Within DFT-r2SCAN, interstitial H in amorphous In-Ga-Zn oxide (In:Ga:Zn = 1:3:6) (charge -1, as a hydroxyl whose O is bonded to Zn at 1.93 Å, Zn at 1.98 Å, with the next O 1.76 Å from H) (remark: a learned potential made the glass; this method's wavenumbers just missed their lab check) is found to have a harmonic O-H stretching frequency of 3381 cm^-1, a d_O-H of 0.980 Å and a q_Bader(H) of 0.60 e. interstitial H in amorphous Ga-Zn oxide (Ga:Zn = 1:5) (charge -1, as a hydroxyl whose O is bonded to Zn at 1.98 Å, Zn at 2.02 Å, Zn at 2.06 Å, with the next O 2.76 Å from H) was studied in DFT-r2SCAN (remark: a learned potential made the glass; this method's wavenumbers just missed their lab check), where its harmonic O-H stretching frequency equals 3628 cm^-1, its d_O-H equals 0.970 Å and its q_Bader(H) equals 0.57 e. Within DFT-r2SCAN, H_i in a-Ga-Zn-O (Ga:Zn = 1:1) (charge state -1, H forms a hydroxyl on an O with two Zn neighbours (1.89, 1.98 Å), nearest other O 2.19 Å from H) (remark: a learned potential made the glass; this method's wavenumbers just missed their lab check) is found to have a harmonic O-H stretching frequency of 3674 cm^-1, a d_O-H of 0.970 Å and a q_Bader(H) of 0.59 e. hydrogen interstitial (H_i) in a-InGaZnO4 quenched at a rate of 270 K/ps (+1 charge state, OH with O bonded to In×3 (2.15/2.18/2.43 Å), d(H···O) = 1.89 Å to the next O) was studied in DFT-r2SCAN (remark: a learned potential made the glass; this method's wavenumbers just missed their lab check), where its harmonic O-H stretching frequency equals 3494 cm^-1, its d_O-H equals 0.978 Å and its q_Bader(H) equals 0.61 e. interstitial H in amorphous Ga2O3 (charge -1, as a hydroxyl whose O is bonded to Ga at 1.92 Å, Ga at 2.06 Å, with the next O 1.85 Å from H) was studied in DFT-r2SCAN (remark: a learned potential made the glass; this method's wavenumbers just missed their lab check), where its harmonic O-H stretching frequency equals 3423 cm^-1, its d_O-H equals 0.981 Å and its q_Bader(H) equals 0.61 e. hydrogen interstitial (H_i) in a-In-Ga-Zn-O with In:Ga:Zn = 3:1:2 (charge state -1, OH group bound to Zn (2.02 Å) and In (2.24 Å) through O, H···O distance to the next O 1.86 Å) was studied in DFT-r2SCAN (remark: a learned potential made the glass; this method's wavenumbers just missed their lab check), where its harmonic O-H stretching frequency equals 3349 cm^-1, its d_O-H equals 0.985 Å and its q_Bader(H) equals 0.57 e. H_i in a-In-Ga-O (In:Ga = 3:1) (charge state -1, OH group bound to Ga (1.99 Å) and In (2.13 Å) through O, H···O distance to the next O 1.56 Å) was studied in DFT-r2SCAN (remark: a learned potential made the glass; this method's wavenumbers just missed their lab check), where its harmonic O-H stretching frequency equals 3189 cm^-1, its d_O-H equals 0.987 Å and its q_Bader(H) equals 0.63 e. hydrogen interstitial (H_i) in a-In-Ga-Zn-O with In:Ga:Zn = 2:1:1 (+1 charge state, OH with O bonded to In×3 (2.22/2.30/2.45 Å), d(H···O) = 1.8 Å to the next O) was studied in DFT-r2SCAN (remark: a learned potential made the glass; this method's wavenumbers just missed their lab check), where its harmonic O-H stretching frequency equals 3325 cm^-1, its d_O-H equals 0.986 Å and its q_Bader(H) equals 0.60 e. Within DFT-r2SCAN, H_i in a-In-Zn-O (In:Zn = 1:3) (-1 charge state, OH with O bonded to Zn×3 (1.97/1.99/2.02 Å), d(H···O) = 1.49 Å to the next O) (remark: a learned potential made the glass; this method's wavenumbers just missed their lab check) is found to have a harmonic O-H stretching frequency of 2727 cm^-1, a d_O-H of 1.014 Å and a q_Bader(H) of 0.62 e. interstitial H in amorphous In-Ga oxide (In:Ga = 1:2) (charge +1, as a hydroxyl whose O is bonded to Ga at 1.85 Å, In at 2.35 Å, In at 2.49 Å, with the next O 1.65 Å from H) was studied in DFT-r2SCAN (remark: a learned potential made the glass; this method's wavenumbers just missed their lab check), where its harmonic O-H stretching frequency equals 2831 cm^-1, its d_O-H equals 1.013 Å and its q_Bader(H) equals 0.65 e. hydrogen interstitial (H_i) in a-In-Ga-Zn-O with In:Ga:Zn = 3:1:1 (q = -1, hydroxyl site: O coordinated by Zn (1.97 Å), In (2.17 Å), In (2.60 Å), next O 1.89 Å away from H) was studied in DFT-r2SCAN (remark: a learned potential made the glass; this method's wavenumbers just missed their lab check), where its harmonic O-H stretching frequency equals 3528 cm^-1, its d_O-H equals 0.975 Å and its q_Bader(H) equals 0.60 e. hydrogen interstitial (H_i) in a-In-Ga-Zn-O with In:Ga:Zn = 10:1:1 (-1 charge state, OH with O bonded to In×3 (2.24/2.32/2.38 Å), d(H···O) = 1.88 Å to the next O) was studied in DFT-r2SCAN (remark: a learned potential made the glass; this method's wavenumbers just missed their lab check), where its harmonic O-H stretching frequency equals 3372 cm^-1, its d_O-H equals 0.984 Å and its q_Bader(H) equals 0.57 e.